Simulation summary

1. bare W(110), surface W atom (bonded to H and 10 W; level with the adsorbate-free surface's top heavy atom) beside intact adsorbed SiMe3(NEt2), coverage 0.88 per nm²: r²SCAN+rVV10 bonded W–H distance 2.20 Å, smallest bonded W–W distance 2.68 Å, maximum bond distance r_max(W–W) 3.18 Å